## Ru(C₂H₅)(CO)/Ru(0001) adsorption system
r2SCAN+rVV10//rev-vdW-DF2 results
remark: the same calculation in rev-vdW-DF2 missed its lab check; some starts fell apart, so it may be short-lived
formation energy ΔEf with respect to solid ruthenium and gaseous CH₄, H₂O and H₂: 2.93 eV